Calculated properties

r²SCAN shifted to the HSE06 gap run on SmPaGe2O8 in I-4m2 finished: long-wavelength index of refraction = 1.93, optical permittivity ε_opt = 3.72, refractive index at 589 nm = 1.97, zero-frequency electronic birefringence Δn(0) = 0.083, birefringence Δn at 589 nm = 0.089, constringence = 32
r²SCAN+rVV10 shifted to the HSE06 gap run on C7H6O2S5 in P2_1 finished: long-wavelength index of refraction = 2.03, optical permittivity ε_opt = 4.11, refractive index at 589 nm = 2.15, zero-frequency electronic birefringence Δn(0) = 0.096, birefringence Δn at 589 nm = 0.144, constringence = 7.4
r²SCAN shifted to the HSE06 gap run on FrBrF2 in R-3m finished: long-wavelength index of refraction = 1.53, optical permittivity ε_opt = 2.34, refractive index at 589 nm = 1.55, zero-frequency electronic birefringence Δn(0) = 0.258, birefringence Δn at 589 nm = 0.279, constringence = 43
r²SCAN shifted to the HSE06 gap with spin–orbit coupling run on Ba2InPaO6 in Fm-3m finished: long-wavelength index of refraction = 1.95, optical permittivity ε_opt = 3.79, refractive index at 589 nm = 1.98, constringence = 45, direct absorption onset at α = 1 μm⁻¹ = 5.59 eV, calculated onset energy in excess of the band gap E_g = 0.70 eV
r²SCAN+rVV10 shifted to the HSE06 gap run on BiRhCl6 in C2 finished: long-wavelength index of refraction = 2.10, optical permittivity ε_opt = 4.42, refractive index at 589 nm = 2.19, zero-frequency electronic birefringence Δn(0) = 0.081, birefringence Δn at 589 nm = 0.090, constringence = 16
r²SCAN shifted to the HSE06 gap with spin–orbit coupling run on Bi6O7Cl3F in Pnma finished: long-wavelength index of refraction = 2.31, optical permittivity ε_opt = 5.35, refractive index at 589 nm = 2.41, zero-frequency electronic birefringence Δn(0) = 0.126, birefringence Δn at 589 nm = 0.143, constringence = 17
r²SCAN shifted to the HSE06 gap run on KUBS4 in P2_1/m finished: long-wavelength index of refraction = 2.32, optical permittivity ε_opt = 5.40, refractive index at 589 nm = 2.55, zero-frequency electronic birefringence Δn(0) = 0.201, birefringence Δn at 589 nm = 0.334, direct absorption onset at α = 1 μm⁻¹ = 2.21 eV
r²SCAN shifted to the HSE06 gap run on Rb3CeAc3O8 in R-3m finished: long-wavelength index of refraction = 1.79, optical permittivity ε_opt = 3.20, refractive index at 589 nm = 1.82, zero-frequency electronic birefringence Δn(0) = 0.105, birefringence Δn at 589 nm = 0.116, constringence = 35
r²SCAN shifted to the HSE06 gap run on Ca5UN4 in C2/m finished: long-wavelength index of refraction = 3.24, optical permittivity ε_opt = 10.5, refractive index at 589 nm = 2.56, zero-frequency electronic birefringence Δn(0) = 0.869, birefringence Δn at 589 nm = 0.840, direct absorption onset at α = 1 μm⁻¹ = 0.74 eV
r²SCAN shifted to the HSE06 gap run on Pd(BF4)F in P4/n finished: long-wavelength index of refraction = 1.60, optical permittivity ε_opt = 2.55, refractive index at 589 nm = 1.65, zero-frequency electronic birefringence Δn(0) = 0.320, birefringence Δn at 589 nm = 0.412, constringence = 14
r²SCAN shifted to the HSE06 gap run on Ca2Pt3O8 in C2/m finished: long-wavelength index of refraction = 2.24, optical permittivity ε_opt = 5.00, refractive index at 589 nm = 2.32, zero-frequency electronic birefringence Δn(0) = 0.218, birefringence Δn at 589 nm = 0.243, constringence = 19
r²SCAN+rVV10 shifted to the HSE06 gap run on LuGaSe2 in R-3m finished: long-wavelength index of refraction = 2.96, optical permittivity ε_opt = 8.75, refractive index at 589 nm = 3.30, zero-frequency electronic birefringence Δn(0) = 0.136, birefringence Δn at 589 nm = 0.189, direct absorption onset at α = 1 μm⁻¹ = 2.49 eV
r²SCAN+rVV10 shifted to the HSE06 gap run on Rb2TiSe2S in P-1 finished: long-wavelength index of refraction = 2.09, optical permittivity ε_opt = 4.37, refractive index at 589 nm = 2.28, zero-frequency electronic birefringence Δn(0) = 0.267, birefringence Δn at 589 nm = 0.348, direct absorption onset at α = 1 μm⁻¹ = 2.30 eV
r²SCAN+U shifted to the HSE06 gap run on CaMn(PO4)2 in C2/m finished: long-wavelength index of refraction = 1.93, optical permittivity ε_opt = 3.71, refractive index at 589 nm = 2.01, zero-frequency electronic birefringence Δn(0) = 0.062, birefringence Δn at 589 nm = 0.090, constringence = 13
r²SCAN shifted to the HSE06 gap run on CsNaNbF6 in P-31c finished: long-wavelength index of refraction = 1.42, optical permittivity ε_opt = 2.01, refractive index at 589 nm = 1.43, zero-frequency electronic birefringence Δn(0) = 0.003, birefringence Δn at 589 nm = 0.003, direct absorption onset at α = 1 μm⁻¹ = 7.95 eV
r²SCAN+rVV10 shifted to the HSE06 gap run on C18H30N4S2 in P-1 finished: long-wavelength index of refraction = 1.68, optical permittivity ε_opt = 2.82, refractive index at 589 nm = 1.71, zero-frequency electronic birefringence Δn(0) = 0.194, birefringence Δn at 589 nm = 0.215, constringence = 35
r²SCAN+rVV10 shifted to the HSE06 gap run on Tl2NpO2Cl4 in C2/m finished: long-wavelength index of refraction = 1.99, optical permittivity ε_opt = 3.97, refractive index at 589 nm = 2.05, zero-frequency electronic birefringence Δn(0) = 0.054, birefringence Δn at 589 nm = 0.090, constringence = 20
r²SCAN+rVV10 shifted to the HSE06 gap run on Ba3Sb4Se9 in P2_1/c finished: long-wavelength index of refraction = 3.06, optical permittivity ε_opt = 9.36, refractive index at 589 nm = 4.14, zero-frequency electronic birefringence Δn(0) = 0.314, birefringence Δn at 589 nm = 1.332, direct absorption onset at α = 1 μm⁻¹ = 1.51 eV
r²SCAN+rVV10 shifted to the HSE06 gap run on Tl2Sc2PaS6 in C2/m finished: long-wavelength index of refraction = 2.50, optical permittivity ε_opt = 6.24, refractive index at 589 nm = 2.38, zero-frequency electronic birefringence Δn(0) = 0.086, birefringence Δn at 589 nm = 0.175, direct absorption onset at α = 1 μm⁻¹ = 1.70 eV
r²SCAN+rVV10 shifted to the HSE06 gap run on SrLaAuSe3 in P2_1/m finished: long-wavelength index of refraction = 2.71, optical permittivity ε_opt = 7.37, refractive index at 589 nm = 2.91, zero-frequency electronic birefringence Δn(0) = 0.204, birefringence Δn at 589 nm = 0.277, direct absorption onset at α = 1 μm⁻¹ = 0.99 eV
r²SCAN+rVV10 shifted to the HSE06 gap run on FrAmCl6 in R-3m finished: long-wavelength index of refraction = 2.05, optical permittivity ε_opt = 4.22, refractive index at 589 nm = 2.55, zero-frequency electronic birefringence Δn(0) = 0.033, birefringence Δn at 589 nm = 0.439, direct absorption onset at α = 1 μm⁻¹ = 1.71 eV
r²SCAN shifted to the HSE06 gap with spin–orbit coupling run on Li2TlSbBr6 in R-3 finished: long-wavelength index of refraction = 2.13, optical permittivity ε_opt = 4.52, refractive index at 589 nm = 2.29, zero-frequency electronic birefringence Δn(0) = 0.029, birefringence Δn at 589 nm = 0.037, direct absorption onset at α = 1 μm⁻¹ = 2.64 eV
r²SCAN shifted to the HSE06 gap run on KPaGeO5 in C2/c finished: long-wavelength index of refraction = 1.78, optical permittivity ε_opt = 3.16, refractive index at 589 nm = 1.80, zero-frequency electronic birefringence Δn(0) = 0.057, birefringence Δn at 589 nm = 0.060, constringence = 43
r²SCAN+U+rVV10 shifted to the HSE06 gap run on CoHPO3·H2O in Pca2_1 finished: long-wavelength index of refraction = 1.64, optical permittivity ε_opt = 2.70, refractive index at 589 nm = 1.66, zero-frequency electronic birefringence Δn(0) = 0.023, birefringence Δn at 589 nm = 0.024, constringence = 58
r²SCAN shifted to the HSE06 gap with spin–orbit coupling run on Tl3TaSe2S2 in Fmm2 finished: long-wavelength index of refraction = 2.75, optical permittivity ε_opt = 7.54, refractive index at 589 nm = 3.09, zero-frequency electronic birefringence Δn(0) = 0.017, birefringence Δn at 589 nm = 0.037, direct absorption onset at α = 1 μm⁻¹ = 2.49 eV
r²SCAN shifted to the HSE06 gap run on Gd3AgO6 in P-1 finished: long-wavelength index of refraction = 2.28, optical permittivity ε_opt = 5.18, refractive index at 589 nm = 2.46, zero-frequency electronic birefringence Δn(0) = 0.440, birefringence Δn at 589 nm = 0.632, direct absorption onset at α = 1 μm⁻¹ = 2.59 eV
r²SCAN+rVV10 shifted to the HSE06 gap run on C2H4O2N2 in P21/c finished: long-wavelength index of refraction = 1.70, optical permittivity ε_opt = 2.88, refractive index at 589 nm = 1.73, zero-frequency electronic birefringence Δn(0) = 0.445, birefringence Δn at 589 nm = 0.490, constringence = 29
r²SCAN+rVV10 shifted to the HSE06 gap run on C5H3CuN5O2 in C2/c finished: long-wavelength index of refraction = 1.83, optical permittivity ε_opt = 3.36, refractive index at 589 nm = 1.89, zero-frequency electronic birefringence Δn(0) = 0.402, birefringence Δn at 589 nm = 0.467, constringence = 15
r²SCAN+rVV10 shifted to the HSE06 gap run on Sr2BiGaTe5 in Cmc2_1 finished: long-wavelength index of refraction = 3.21, optical permittivity ε_opt = 10.3, refractive index at 589 nm = 3.83, zero-frequency electronic birefringence Δn(0) = 0.151, birefringence Δn at 589 nm = 0.391, direct absorption onset at α = 1 μm⁻¹ = 1.39 eV
r²SCAN shifted to the HSE06 gap run on LiCa2IO6 in P2_1/c finished: long-wavelength index of refraction = 1.82, optical permittivity ε_opt = 3.33, refractive index at 589 nm = 1.85, zero-frequency electronic birefringence Δn(0) = 0.013, birefringence Δn at 589 nm = 0.014, constringence = 49
r²SCAN shifted to the HSE06 gap with spin–orbit coupling run on Sr2MgBiP in Cmc21 finished: long-wavelength index of refraction = 2.94, optical permittivity ε_opt = 8.66, refractive index at 589 nm = 3.68, zero-frequency electronic birefringence Δn(0) = 0.095, birefringence Δn at 589 nm = 0.254, direct absorption onset at α = 1 μm⁻¹ = 1.61 eV
r²SCAN+rVV10 shifted to the HSE06 gap run on RbTlIBr in P4/mmm finished: long-wavelength index of refraction = 1.95, optical permittivity ε_opt = 3.81, refractive index at 589 nm = 2.04, zero-frequency electronic birefringence Δn(0) = 0.133, birefringence Δn at 589 nm = 0.173, constringence = 14